First-principles data

compound  space group  theory  net magnetic moment [μB per atom]
Ge2C  P42/ncm  r2SCAN meta-GGA  0.00
Co2GaAs  P21  r2SCAN meta-GGA  0.00